* rearranged bare-surface C54-TiSi₂(001) with 23.0 F atoms per nm² adsorbed, cell area 1.57 nm²: r²SCAN+rVV10 (remark: a rebuilt layer, which a real surface needn't reach; from a provisional projection; r2SCAN+rVV10's magnetism here may be an artefact) pre-modification mean ICOHP of intact back bonds to Si for lifted surface Si coordinated by 3 added F -2.88 eV, post-modification mean ICOHP of intact back-bonds to Si, for lifted surface Si bonded to 3 added F -6.45 eV